PBEsol+SOC gives UBC (100) [Cmcm] (9.0 Å thick film) a work function of 3.56 eV.

PET-OMat-S (machine-learned potential) gives S substituting for Te (site 1 of 2) in Y8GeAs3Te4 [R-3m] (1 in 8) a substitution energy of -0.69 eV.

r²SCAN+D3(BJ) gives Bi substituting for Te in K3TaSeTe3 [R3m] (1 in 12) (remark: doubtful: it includes the strain energy of another functional's geometry) a substitution energy of 2.44 eV.

r²SCAN+D3(BJ) predicts that a neutral selenium monovacancy (next to 1 Cu, 1 Sc and 2 Zr) in ScCuZrSe₄ [Imma] (28-atom cell, chemical potentials of the pure elements) (remark: doubtful: it includes the strain energy of another functional's geometry) has a formation energy of 4.07 eV.